## Mo (Im-3m), Mg on Mo's site
RPBE + defect scattering theory results
residual resistivity per atomic percent in the dilute limit: 4.08 μΩ cm per at.%

## CH on O/Ir(111) at an O precoverage of 5.8 atoms/nm², simulation cell of 1.03 nm² in the surface plane
rev-vdW-DF2 results
remark: this method missed its lab check on clean surfaces
E_form using CH₄ gas and H₂ gas as references: 0.87 eV
change in adsorption energy relative to the clean surface (positive = weaker binding): 0.46 eV

## cubic zinc-blende (F-43m) Al₀.₈₃Sc₀.₁₇N with 12.5% O on the anion sublattice and compensating cation vacancies on 4.17% of cation sites, unstressed, disorder represented by a single Al₃₈Sc₈N₄₂O₆ quasirandom cell
r2SCAN+rVV10 results
remark: not checked against measurements
energy relative to the wurtzite phase: 68.4 meV per formula unit

## Al7BN8 (Cm), In on Al's site, an ordered alloy, on the 4b site with 4 N neighbours at a mean 1.90 Å
HSE06 results
nearest-neighbour In–N distance, charge state +3: 1.99 Å
Δr(In) from the lattice site, q = +3: 0.47 Å
nearest-neighbour In–N distance, charge state +2: 2.00 Å
Δr(In) from the lattice site, q = +2: 0.29 Å
nearest-neighbour In–N distance, charge state 0: 2.04 Å
Δr(In) from the lattice site, q = 0: 0.03 Å

## zinc-blende InP, interstitial phosphorus, most stable geometry for each charge state
HSE06 results
remark: a charge isn't stable at this strain
formation energy relative to the unstrained crystal at +1.5% hydrostatic volume strain, charge -1, Fermi energy at the valence band edge: -148 meV

## SiO₂/4H-SiC stack with (0001) and (000-1) interfaces, C atom (bonded to 1 C at 1.25 Å and 2 Si at 1.89 to 1.92 Å; bonded to the added C; 3.3 Å into the 4H-SiC from the interface at the Si face (0001) of 4H-SiC) at interstitial C (charge +2; 4.2 Å into the 4H-SiC from the interface at the Si face (0001) of 4H-SiC) in a stack
HSE06 results
remark: one small model of the interface
ground-state intrinsic atomic orbital (IAO) charge on the carbon atom: -0.31 e

## tetragonal GeO₂, ruthenium interstitial, best-case growth conditions for incorporation, μ_Ru = 0 eV with the elemental standard state as zero
r2SCAN with HSE06 band edges + a polaron self-interaction correction results
remark: a lower state may be missing; not checked against measurements
formation energy at the VBM for charge state +1: 4.03 eV

## tetragonal P42/nmc ZrO₂ with Si and Sn substituting 6.25% and 6.25% of the cations, respectively, unstressed, disorder represented by a single Zr₂₈Si₂Sn₂O₆₄ quasirandom cell
r2SCAN results
remark: not checked against measurements; the tetragonal cell is distorted, and is tetragonal only on average; the cell is held, and may deform if free
mean optical dielectric constant: 4.89

## a-InGaZnO₄ at a low density of 5.24 g/cm³, O atom (bonded to 2 Ga and 1 Zn; 3.91 Å from the defect) at interstitial H (charge +1; as a hydroxyl; nearest metals Zn at 2.5 Å, In at 2.7 Å, Ga at 3.2 Å, Ga at 3.4 Å and Zn at 3.5 Å)
LAK on r2SCAN geometries results
remark: such values missed their lab check; a learned potential made the glass
¹⁷O NMR quadrupolar coupling parameter C_Q: 5.57 MHz

## the reaction CO2* → CO* + O* on Ru(0001) precovered with 5.9 CO per nm², 1.02 nm² cell
harmonic transition-state theory on RPBE//rev-vdW-DF2 results
remark: any barrier to entering the layer is left out
log10 of the reactive sticking coefficient at 300 °C, neglecting site blocking by the layer: -10.6

## half-cell reaction [SbF₃(OH)₃]⁻ + 2 H⁺ + 2 e⁻ ⇌ [SbF₃(OH)]⁻ + 2 H₂O (aqueous)
r2SCAN-D4/SMD//B3LYP-D4 with 12 explicit outer waters results
remark: the method's mean absolute error on like measurements is 0.30 V
standard reduction potential vs. SHE: 0.36 V

## gaseous Nb2I10, from the crystal with space group P-1, 1 formula unit per primitive cell
rev-vdW-DF2 results
magnitude of the molecular dipole: 0.00 D
lowest harmonic vibrational frequency: 19 cm-1
Nb-I bond length (avg.): 2.772 Å